Computed values

Compound & Symmetry & Case & Functional & Remark & net spin magnetisation per cell [μB] & Largest atomic spin magnetic moment [μB] \\
\hline
stannite Cu2CdSnS4 & I-42m & Te substituting for Cu, 1 in 8 & DFT-r2SCAN & doubtful: the moment doesn't fit the electron count, so bands are partly filled on this k-mesh & 0.661 & 0.143 \\